| compound | space group | case | theory | remark | result |
|---|---|---|---|---|---|
| ZrTiAg2Cu2In2 | P-4m2 | cell parameters taken from ZrTiPd2Cu2In2 | DFT (PBEsol) | - | resistivity from phonons at 300 K (in the basal plane) 21.79 μΩ cm; resistivity from phonons at 300 K (along c) 20.77 μΩ cm; electron-phonon coupling constant λ 0.313; electrons' mean free path at 300 K 6.441 nm |
| Cs2SN2 | R-3m | - | DFT (r2SCAN) | - | calculated band gap 1.29 eV |
| LiScAuAl | F-43m | - | HSE12s | - | electron effective mass 0.62 m_e |
| YInCO | P6_3mc | - | DFT (PBEsol) | - | hole mass (harmonic mean over directions) 0.505 m_e; shear modulus (Hill average) 70.98 GPa; Young's modulus (Hill average) 181.3 GPa; elastic constant C11 258.7 GPa; elastic constant C12 75.07 GPa |
| LiHF | C2/m | - | rev-vdW-DF2 | - | volume 9.1 Å³/atom |
| AlLa2 | C2/c | - | DFT (PBEsol) | - | volume 27.8 Å³/atom |
| Ag4Al3 | Immm | +2% (001) biaxial strain | PET-MAD-S 1.6 (machine-learned potential) | - | lowest optical phonon at the zone centre (negative if imaginary) 38.82 cm⁻¹ |
| BaTa2As2O11 | R-3m | ε_biax = +2.4% in the (11-20) plane, all other strains zero | GW (G₀W₀@HSE06) | - | calculated smallest direct gap 5.157 eV |
| NaLiBe2P2 | P-3m1 | - | LC-ωPBE | - | volume 15.1 Å³/atom |
| Al3N2P | P3m1 | - | DFT (PBEsol) | - | elastic constant C33 259.9 GPa; elastic constant C44 57.53 GPa; Poisson's ratio (Hill average) 0.293; Vickers hardness (empirical estimate) 10.03 GPa; longitudinal speed of sound in a polycrystal 8.805 km/s; transverse speed of sound in a polycrystal 4.766 km/s |
| Mg3GaN | Pm-3m | - | DFT (PBEsol) | - | Poisson's ratio (Hill average) 0.217; longitudinal speed of sound in a polycrystal 6.694 km/s; transverse speed of sound in a polycrystal 4.025 km/s; elastic Debye temperature 532.0 K |
| CuSiSbS | R3m | - | DFT (PBEsol) | - | formation energy -0.16 eV/atom |
| BaScAgTeSe2 | Cmc21 | - | DFT (PBEsol) | - | bulk modulus 48 GPa |
| RbGeAs | P3m1 | - | SCAN+rVV10 | doubtful: the gap is so narrow that the bands may be inverted | hole mass (harmonic mean over directions) 0.228 m_e |
| Rh2Ni | Immm | - | DFT (r2SCAN) | - | density of states within about 0.2 eV of the Fermi level 1.612 states/eV per atom; mean Fermi velocity 2.784 10⁵ m/s; shear modulus (Hill average) 122.2 GPa; Young's modulus (Hill average) 317.7 GPa; Poisson's ratio (Hill average) 0.300; longitudinal speed of sound in a polycrystal 6.101 km/s |
| SrCa4CdTe6 | C2/m | - | SCAN | doubtful: it includes the strain energy of another functional's geometry | formation energy -1.58 eV/atom |
| Mo2ReSSe5 | Cm | -2.4% (001) biaxial strain | r2SCAN+D3(BJ) | - | lattice constant a 5.535 Å; lattice constant b 9.558 Å; lattice constant c 6.786 Å; density 7.727 g/cm³; mean distance to the nearest neighbour 2.447 Å; shortest distance from S to its first shell of neighbours 2.355 Å |
| Rb2LiOCl | P4/mmm | - | PET-MAD-S 1.6 (machine-learned potential) | without LO-TO splitting | highest zone-center phonon 688 cm-1 |
| Mn2CoAl | F-43m | +1% uniaxial strain parallel to [001] | MACE-MPA-0 (machine-learned potential) | - | lowest optical phonon at the zone centre (negative if imaginary) 164.6 cm⁻¹ |
| Co2Al2SnSi | Imma | - | DFT-LDA | - | density of states within about 0.4 eV of the Fermi level 0.568 states/eV per atom; spin polarisation near the Fermi level 0.94 %; largest spin moment on one atom 0.213 μB |
| RbAu3Si | R3m | +1.5% biaxial strain in the (11-20) plane | DFT (r2SCAN) | - | energy relative to the unstrained cell 3.049 meV/atom; mean in-plane stress, positive in tension 1.367 GPa |
| WTaRuNi | Pmmm | cell parameters taken from WMoRuNi | DFT (r2SCAN) | - | magnetic moment 0.00 μB/atom |
| PrYO2 | R-3m | - | TM | - | magnetic moment 0.51 μB/atom |
| CoNi2 | I4/mmm | - | mBEEF | - | formation energy -0.03 eV/atom |